Computed values

formula & space group & case & theory & result \\
\hline
orthorhombic BaPr$_{2}$NiO$_{5}$ (010) & #71 & outermost layer 2 O, subsurface BaPr$_{2}$NiO & r²SCAN+U & outward relaxation of surface O atoms relative to the slab center -0.58 Å \\
cubic UAu$_{2}$In (100) & #225 & outermost layer a half-occupied layer of Au, subsurface UIn & DFT (r2SCAN) & outward relaxation of surface Au atoms relative to the slab center -0.24 Å \\